With DFT-r2SCAN, we obtain for a Ga atom (bonded to 4 O; 2.99 Å from the defect) at interstitial H (charge -1; as H on metal; nearest metals In at 1.8 Å, In at 2.2 Å, In at 2.5 Å, Ga at 3.0 Å and Ga at 3.2 Å) in In-Ga-O in the amorphous phase (In:Ga at. ratio 1:1) (remark: not checked against measurements; a learned potential made the glass; usually not the lowest form at this charge; without the cell's charged background, about 0.2 eV higher per unit of positive charge; with the core hole its sign may differ) a ΔEB(Ga 1s, initial state) with respect to the pristine-film Ga average of 0.08 eV and a defect-induced initial-state shift in the Ga 1s binding energy of the same atom of 0.00 eV.

With binary-encounter-Bethe (BEB) theory on Hartree-Fock orbitals with an ωB97M-V threshold, we obtain for gaseous ICl2 (name: iodine dichloride) (remark: this method missed its lab check; its ionization threshold is unsure) a maximum total EI cross section of 10.9 Å².

Calculations on gaseous TaHF (name: fluorohydridotantalum) with binary-encounter-Bethe (BEB) theory on G0W0 levels//ωB97X-D3(BJ) (remark: not checked against measurements; a ground state's spin is unsure) yield a total electron impact ionisation cross-section at 8 eV of 0.0587 Å², a total electron impact ionisation cross-section at 10 eV of 0.675 Å², a total electron impact ionisation cross-section at 12 eV of 1.41 Å², a total electron impact ionisation cross-section at 15 eV of 2.54 Å², a total electron impact ionisation cross-section at 20 eV of 4.23 Å² and a total electron impact ionisation cross-section at 30 eV of 6.16 Å².

With PBEsol on HSE06 geometries, we obtain for a complex of hafnium substituting for yttrium and nitrogen substituting for oxygen (Hf_Y–N_O) in C-type Y2O3 (charge -1, spin 1/2, on the Y site with 6 O at a mean 2.28 Å, about C1 symmetry, nucleus: Hf with 1 N at 2.03 Å and 5 O at 2.09 to 2.35 Å, part of the defect, 3.58 Å from the atom with the most spin) a net unpaired spin inside the atomic Voronoi polyhedron of 0.006 electrons.

With RPBE//rev-vdW-DF2, we obtain for an atom of chlorine bound to the silicon-terminated (110) face of Mo3Si already covered with 8.9 oxygen atoms per square nanometer (1.35 nm² cell) (remark: the same calculation in rev-vdW-DF2 missed its lab check on clean surfaces; the surface itself rearranges; the layer has a lower arrangement that the search missed) an energy of adsorption (negative = exothermic) of -3.10 eV.

Calculations on a Ga atom (bonded to 4 O at 1.82 to 1.85 Å) in In-Ga-O in the amorphous phase (In:Ga at. ratio 1:5) (defect-free, quenched sample 8) with HSE06 on r²SCAN geometries (remark: such values missed their lab check; a learned potential made the glass) yield a ⁷¹Ga NMR quadrupolar coupling parameter C_Q of -11.0 MHz.

With harmonic transition-state theory on rev-vdW-DF2, we obtain for the reaction CH* → C* + H* on Al-terminated D023-ZrAl3(110) (remark: this method missed its lab check on barriers; the surface itself rearranges) a decadic logarithm of the forward rate coefficient in s⁻¹ at 200 °C of -3.1, a decadic logarithm of the forward rate coefficient in s⁻¹ at 300 °C of -0.3, a decadic logarithm of the forward rate coefficient in s⁻¹ at 400 °C of 1.7 and a log10 of the backward rate constant in site⁻¹ s⁻¹ at 300 °C and unit coverages of 4.9.

With r²SCAN on HSE06 geometries, we obtain for In on Ga's site next to Li on Ga's site in wurtzite GaN (P63mc) (charge 0, spin 1, about C1 symmetry, nucleus: Ga with 4 N at 1.92 to 1.95 Å, 1.95 Å from the atom with the most spin) (remark: the isotropic part lacks core polarization; in a test radical the isotropic part was over 25% off the all-electron value) an A_iso(⁶⁹Ga) of -50.9 MHz and a Ga-69 dipolar hyperfine constant A_dip (A∥ = A_iso + 2A_dip) of 0.94 MHz.

With RPBE ΔSCF on r²SCAN+rVV10 geometries, we obtain for a C atom (bonded to H and 2 C, and to 3 W of the surface) of intact adsorbed Ru(EtCp)2 on adsorbate-free W(110) (coverage 0.88 per nm²) (remark: not checked against measurements; partly dissociated, with a bond stretched by over 18%) a C 1s core-level shift (CLS), vacuum-aligned by adding the adsorbate-free surface's work function, referenced to C bonded to H, 2 C and Ru in an isolated Ru(EtCp)2 molecule (heavy-neighbour distances 1.43, 1.43 and 2.18 Å) of -0.49 eV.

Calculations on H adsorbed on clean Mo(100), coverage 20.2 nm⁻² (0.79 nm² cell) with r²SCAN+rVV10 (remark: from a provisional projection; r2SCAN+rVV10's magnetism here may be an artefact) yield a mean H-Mo ICOHP for added hydrogen bonded to 2 Mo of -2.25 eV and a mean ICOBI per H–Mo bond, added H with 2 Mo neighbors of 0.36.

With DFT-r2SCAN, we obtain for a Zn atom (bonded to 5 O; to 4 O without the defect; 3.83 Å from the defect) at an O vacancy holding one H (charge -1; as H on metal; the missing O was bonded to 3 Ga; nearest metals Ga at 1.8 Å, Ga at 1.8 Å, Ga at 2.5 Å, Ga at 3.4 Å and Ga at 3.7 Å) in Ga-Zn-O in the amorphous phase (Ga:Zn at. ratio 5:1) (remark: not checked against measurements; a learned potential made the glass; metals trap two of the electrons; without the cell's charged background, about 0.2 eV higher per unit of positive charge; with the core hole its sign may differ) a ΔEB(Zn 1s, initial state) with respect to the pristine-film Zn average of -0.11 eV and a defect-induced initial-state shift in the Zn 1s binding energy of the same atom of 0.07 eV.

Calculations on an O atom (bonded to 2 Ga and 1 Zn; 3.99 Å from the defect) at interstitial H (charge -1; as a hydroxyl; nearest metals Zn at 2.4 Å, Zn at 2.6 Å, Ga at 2.7 Å, In at 2.7 Å and In at 3.0 Å) in amorphous In-Ga-Zn oxide (In:Ga:Zn = 3:2:1) with LAK on r²SCAN geometries (remark: such values missed their lab check; a learned potential made the glass; metals trap two of the electrons, and in HSE06 such forms are almost never as stable as charge +1; includes a lasting rearrangement of the glass) yield an electric quadrupole coupling constant C_Q of the O-17 nucleus of 4.92 MHz.